{"formula": "La2ScZn", "sg": "P4mm", "case": "neutral hydrogen in an interstitial position, relative to the pure elements, supercell of 32 atoms", "xc": "MACE-MPA-0 (machine-learned potential)", "defect formation energy [eV]": -0.88}
{"formula": "Pb2Sn2S3Te", "sg": "P-1", "case": "neutral tin vacancy defect, relative to the pure elements, supercell of 32 atoms", "xc": "DFT-PBEsol", "defect formation energy [eV]": 1.15}